3-layer stack of BN in Ab Bc Ab stacking, site letters run upward through the stack, cations lowercase and anions uppercase by DFT (LDA) (remark: not checked against measurements) → lattice constant (fixed at the monolayer value) 2.489 Å, electrostatic potential difference (vacuum above minus vacuum below) 0.0 mV, out-of-plane polarization P_2D (positive upward) 0.000 pC/m
amorphous 10:1:1 indium-gallium-zinc oxide, O atom (bonded to 3 In; 3.22 Å from the defect) at an O vacancy holding one H (charge -1; as H on metal; the missing O was bonded to 2 In and 1 Ga; nearest metals Ga at 2.0 Å, In at 2.7 Å, In at 3.0 Å, In at 3.1 Å and In at 3.4 Å) by DFT-r2SCAN (remark: not checked against measurements; a learned potential made the glass; it may ionize in a larger cell; metals trap two of the electrons, and in HSE06 such forms are almost never as stable as charge +1; includes a lasting rearrangement of the glass; without the cell's charged background, about 0.2 eV higher per unit of positive charge; with the core hole its sign may differ) → O 1s BE shift (initial state only) vs. mean O BE of the defect-free film -0.13 eV, initial-state O 1s core-level shift (CLS) from the same atom's binding energy in the pristine structure 0.09 eV
amorphous WO<sub>3</sub>, OH coverage 4.1 nm⁻² (native WOx model), Hf(NO3)4 adsorbed, A = 1.46 nm² per cell by r²SCAN+rVV10 (remark: one patch of a glass that a learned potential made) → dipole moment change per cell upon adsorption (positive end outward = positive) -0.35 e Å, zero-point energy correction to the adsorption energy 0.05 eV, molar entropy of adsorption (harmonic) at 250 °C and 1 bar -226 J/(mol K)
Pca2₁ ZrO<sub>2</sub> with 6.25% Y on cation sites, compensated by vacancies on 1.56% of O sites, biaxially strained (+2%) (001) film, single Zr<sub>30</sub>Y<sub>2</sub>O<sub>63</sub> SQS, coherent polarization reversal, O-crossing path through Pbcm (cation planes traversed) by DFT (LDA) (remark: not checked against measurements) → ferroelectric switching barrier 130.8 meV per formula unit, energy of the switched state relative to the initial state, with the dopant sites unchanged 2.7 meV per formula unit, spontaneous polarisation along c, taken as half the switched charge 67.2 μC/cm2
180° DW on (100) in o-Hf<sub>0.5</sub>Zr<sub>0.5</sub>O<sub>2</sub> (Pca21), with the tetragonal pattern kept and the polar layers shifted by half a cell, cations ordered in planes that alternate along c by HSE06 on r²SCAN+rVV10 geometries (remark: not checked against measurements) → theoretical bandgap energy (of a single domain, on the supercell's k-mesh) 5.62 eV, theoretical bandgap energy (with the walls, on the supercell's k-mesh) 5.61 eV, valence band edge relative to the single-domain value 0.00 eV, conduction band offset relative to a single domain -0.01 eV
H/Si(110) (1 ML, one H on each top Si), O atom (in C2H5O2; bonded to C, and to Si of the surface) of reacted acetic acid (turned into C2H5O2 (with H from the slab, on Si)), adsorbate coverage of 0.80 per nm² by r²SCAN+rVV10 (remark: other products may be lower) → r(O-C) 1.42 Å, r(O_ads–Si_surf) 1.67 Å, perpendicular height above the outermost heavy atom of the adsorbate-free substrate 1.2 Å
gaseous [Mg(NEt2)2]2 by PBE0-D3(BJ) → shortest Mg-N distance, centre to ligand 1.923 Å, longest Mg–N distance from central atom to ligand 2.105 Å, q(Mg) of the central atom, IAO 1.54 e, Bader partial charge on the Mg centre 1.69 e, spacing between the two central atoms 2.865 Å
reaction cyclo[CH(O)CHCHCHCH]* → (Cp)* + O* on Rh(111) precovered with 9.9 O per nm², in-plane cell area 1.01 nm² by r²SCAN+rVV10//rev-vdW-DF2 (remark: not checked against measurements; the layer rearranges into a higher form than its reference, and a lower one may exist; the search may have missed a lower arrangement of the layer; the slab's lower magnetic state isn't used) → ΔE<sub>r</sub> (each adsorbed species calculated separately) -0.42 eV
gas-phase ion-pair formation e⁻ + FeCpH → FeH⁺ + Cp⁻ + e⁻ by CCSD(T)//ωB97X-D3(BJ) (remark: not checked against measurements) → minimum energy thermochemically required for the reaction at 0 K 9.66 eV
GaSb-I, In substitutional on Ga by r²SCAN+rVV10 with HSE06 band edges → only stable charge state 0.00 e
H<sub>3</sub>PO<sub>4</sub>-assisted hydrolysis of the Si–N bond in the silicon nitride cluster model Si(NHSiH<sub>3</sub>)(OH)<sub>2</sub>-NHSiH<sub>3</sub> in aqueous solution, plus 3 explicit H2O, etchant conc. 1 M, proceeding associatively by r²SCAN-D4/SMD//B3LYP-D4 (remark: this method missed its lab check) → free energy of the Si–N bond-breaking transition state TS4 relative to the isolated reactants at 25 °C 12.4 kJ mol⁻¹, Gibbs free energy change from the separated reactants to the product complex at 25 °C -39.7 kJ mol⁻¹
bare Mo(110) surface, Xe atom (bonded to Mo of the surface) of reacted XeF2 (split into Xe (on Mo) and 2 × F (on Mo)), adsorbate coverage of 0.89 per nm² by r²SCAN on r²SCAN+rVV10 geometries (remark: other products may be lower) → ground-state Bader charge of Xe 0.02 e, Bader charge of Xe with the core hole (hole charge included) 0.78 e, number of electrons gained by the adsorbate on core-hole formation from Bader analysis, which overestimates the charge transfer 0.30
Li<sub>7</sub>Sn<sub>2</sub> [Cmmm, no. 65], r2SCAN-optimized geometry with lattice parameters c < a < b by DFT-HSE06 → average carrier speed at the Fermi level 6.77 ×10⁵ m/s
the reaction C2H5* → CH3CH* + H* on Al-terminated Al3Ti(110) by rev-vdW-DF2 → carbon-hydrogen distance in the activated complex (bond being broken) 1.70 Å, ν‡ (magnitude of the imaginary frequency, fixed slab) 780 1/cm, net adsorbate charge at the transition state from Bader analysis -1.72 e, ZPE correction to E<sub>a</sub>,fwd -0.19 eV
an adlayer of HCOO on Co(0001), 0.85 nm² cell by RPBE//rev-vdW-DF2 (remark: not checked against measurements) → mean energy of formation per adspecies at a surface density of 8.2 nm⁻², relative to H<sub>2</sub>O(g), CH<sub>4</sub>(g) and H<sub>2</sub>(g) 2.32 eV, mean energy of formation per adspecies at a surface density of 9.4 nm⁻², relative to H<sub>2</sub>O(g), CH<sub>4</sub>(g) and H<sub>2</sub>(g) 2.62 eV, mean energy of formation per adspecies at a surface density of 10.6 nm⁻², relative to H<sub>2</sub>O(g), CH<sub>4</sub>(g) and H<sub>2</sub>(g) 2.92 eV
gas-phase dissociation AlHEt2 → AlHEt + C2H5 by ωB97M-V//ωB97X-D3(BJ) (remark: not checked against measurements) → bond dissociation energy at 0 K 3.33 eV
ZnInGaO<sub>4</sub> [R3m, no. 160], Zr substitutional on Zn, ordered model, q = +2, n<sub>def</sub> = 1×10²⁰ cm⁻³, without phonon-carrier scattering by HSE06 (partly with r²SCAN force constants) + T-matrix and Boltzmann transport (remark: the same calculation in r2SCAN missed its lab check on dopants that give free carriers; the defect's scattering is probably a little low; the real, disordered material conducts heat much less well) → lattice thermal conductivity perpendicular to the c axis at room temperature 24.6 W/(m K), κ<sub>ph</sub>(300 K) along c 17.8 W/(m K)
an isolated pair of neutral Zn and Br atoms, lowest electronic state found, relative to the separate atoms by scalar-relativistic PBE0 (remark: not checked against measurements) → interatomic potential at 0.6 Å 935.0 eV, interatomic potential at 0.7 Å 542.8 eV, interatomic potential at 0.8 Å 305.1 eV, interatomic potential at 0.9 Å 178.8 eV, interatomic potential at 1 Å 109.2 eV, interatomic potential at 1.1 Å 68.62 eV
a single Ru adatom on chlorinated monoclinic HfO2(-111), with 2.3 terminal Cl and 6.9 bridging Cl per nm², including any reaction with the surface by r²SCAN+rVV10 (remark: this method missed its lab check; may include a change of the surface itself; it reacts with the surface, and a lower structure may well be missing) → atomic binding energy to the surface, referenced to the atom in vacuum (positive if bound) 3.59 eV
bare Cu(111) surface, surface Cu atom (bonded to 9 Cu, and to Mo of the adsorbate; level with the adsorbate-free surface's top heavy atom; one of 2 alike) beside the adsorbed product of the step Mo(CO)6 → Mo(CO)5* + CO*, adsorbate coverage of 1.14 per nm² by r²SCAN+rVV10 (remark: the product may have lower forms) → d<sub>min</sub>(Cu–Cu) 2.47 Å, longest Cu–Cu bond length 2.67 Å, bond length between surface Cu and adsorbate Mo 2.68 Å
H<sub>3</sub>PO<sub>4</sub>-assisted hydrolysis of the Si–N bond in the silicon nitride cluster model Si(NH<sub>2</sub>)(OH)<sub>2</sub>-NHSiH<sub>3</sub> in aqueous solution, plus 3 explicit H2O, etchant conc. 1 M, proceeding associatively by ωB97M-V/C-PCM//B3LYP-D4 (remark: this method missed its lab check; the change with temperature is unreliable; probably overstates the barrier, as another protonated group would leave first; ωB97M-V's Si-N barriers are far below those from measured etch rates) → log10 of the pseudo-first-order Eyring rate constant per bond in s⁻¹ at 80 °C and 1 mol/L etchant 7.5, log10 of the pseudo-first-order Eyring rate constant per bond in s⁻¹ at 160 °C and 1 mol/L etchant 7.6
a free-standing (111) film of 5 cation layers cut from polar orthorhombic (Pca21) Hf0.5Zr0.5O2, polar axis c, Hf and Zr in alternate planes, with 1 NH3 taken up on each face per 45 Å² cell by r²SCAN+rVV10 (remark: not checked against measurements) → separation of cation layers 1 and 2 (layer 1 at the face with positive polarization charge) 2.911 Å, separation of cation layers 2 and 3 (layer 1 at the face with positive polarization charge) 2.970 Å, separation of cation layers 3 and 4 (layer 1 at the face with positive polarization charge) 2.968 Å, separation of cation layers 4 and 5 (layer 1 at the face with positive polarization charge) 2.958 Å
gaseous IrI(CO)3, name: tricarbonyliodoiridium by r²SCAN-D4//ωB97X-D3(BJ) (remark: not checked against measurements) → vertical ionization energy 8.65 eV, ionization energy (adiabatic) 8.64 eV, EA_ad 2.02 eV
substitutional Ag at a top-layer Si site of the Si-terminated NbSi<sub>2</sub>(10-12) surface by RPBE on rescaled rev-vdW-DF2 geometries (remark: the same calculation in rev-vdW-DF2 missed its lab check on pure metals) → E<sub>sub</sub> (Ag replacing Si, solid Ag and Si as references) 1.28 eV, segregation energy relative to the equivalent site 4.1 Å below the surface (negative if this site is favored) -1.21 eV